Simulation summary

compound & space group & method & remark & E_f [eV atom⁻¹] \\
\hline
SrTiN2 & R-3m & DFT (LDA) & - & -1.54 \\
Mg2Ti3Ag & P4/mmm, No. 123 & DFT (r2SCAN) & doubtful & 0.19 \\
BaCuAs2 & R-3m, No. 166 & hybrid DFT (HSE06) & - & -0.42 \\
BaAl2Ge2O8 & P-3, No. 147 & DFT-PBEsol & - & -2.49 \\
Ga2Al5P7 & Imm2 & DFT-PBEsol & - & -0.53 \\
AgCu4 & I4/m & DFT-PBEsol & - & 0.07 \\
B7P2As3Sb2 & R3m, No. 160 & PET-OMAD-S+D3(BJ) (machine-learned potential) & - & 0.04 \\
LiCuGa2Se3S & P1, No. 1 & hybrid DFT (HSE06) & - & -0.86 \\
YScCu2O2Te2 & P4mm, No. 99 & MACE-MPA-0 (machine-learned potential) & - & -1.80 \\
CsInH4 & F-43m & RPA@r²SCAN & - & -0.07 \\
LuScV2O8 & I-4m2, No. 119 & DFT (LDA) & - & -3.29 \\
Al5N2AsSb2 & Cm, No. 8 & DFT (r2SCAN) & - & -0.51 \\